compound & symmetry & system & theory & dissolution energy of copper [eV] & heat of solution of copper at its solubility limit [eV] & V(cell with one Cu solute) − V(pristine cell) [Å^3] & change in heat of solution ΔH_sol on going from the elemental reference to saturation [eV] \\
\hline
Zr6Ge5 & #72 & Cu in dilute solid solution & r²SCAN & 0.40 & 0.56 & -6.1 & 0.16 \\